1. LaTaN2O (space group Pmc21): MACE-MPA-0 (machine-learned potential) E_f -2.1 eV/atom
2. WGeSi (space group P4/mmm): optB88-vdW (remark: doubtful: it includes the strain energy of another functional's geometry) E_f 0.1 eV/atom
3. monoclinic Fe-Co-Ni compound Fe2CoNi3 (space group No. 10): DFT-LDA E_f 0.0 eV/atom
4. trigonal CsLiHgF6 (cesium lithium mercury fluoride) (space group No. 149): r2SCAN meta-GGA E_f -1.9 eV/atom
5. Li12SbAs3 (space group Pm-3m): DFT-LDA (remark: doubtful: it includes the strain energy of another functional's geometry) E_f -0.8 eV/atom
6. monoclinic LaY4Si2O12 (space group No. 12): HSE06 hybrid DFT E_f -3.3 eV/atom
7. monoclinic Ga2ScAsS3 (space group No. 8): DFT-LDA E_f -0.9 eV/atom
8. rhombohedral In2PbCl6 (indium lead chloride) (space group No. 146): PET-MAD-S 1.6 (machine-learned potential) E_f -1.3 eV/atom
9. tetragonal Zr-Ni-Au compound Zr2NiAu (space group No. 99): SevenNet-0 (machine-learned potential) E_f -0.3 eV/atom
10. cubic Lu3GaC (lutetium gallium carbide) (space group No. 221): HSE06 hybrid DFT E_f -0.6 eV/atom
11. cubic Li-Ta-Ir-In compound LiTaIrIn (space group No. 216): RPA@r²SCAN E_f -0.5 eV/atom
12. tetragonal CaNi4GeP2 (space group No. 123): PET-OMat-S (machine-learned potential) E_f -0.6 eV/atom
13. tetragonal NbNO (space group No. 109): MS0 E_f -1.8 eV/atom
14. tetragonal Ba-Ru-Ga compound BaRuGa3 (space group No. 107): r2SCAN meta-GGA E_f -0.3 eV/atom
15. rhombohedral Na3InI6 (sodium indium iodide) (space group No. 148): DFT-LDA (remark: doubtful: it includes the strain energy of another functional's geometry) E_f -1.2 eV/atom
16. CrAs2 (space group P-6m2): MACE-MPA-0 (machine-learned potential) (remark: doubtful: it relaxed to a cell whose proportions differ from the given one's by over 8%) E_f 0.0 eV/atom